DFT results

| Crystal | Symmetry | Theory | Result |
|---|---|---|---|
| Ga2MgCa4 | R-3m | DFT (r2SCAN) | E_form -0.32 eV per atom |
| ZrH2I6 | C2/c | r²SCAN+rVV10 | avg. Bader vol. (Zr) 14.5 Å³; avg. Bader vol. (H) 7.4 Å³; avg. Bader vol. (I) 47.7 Å³ |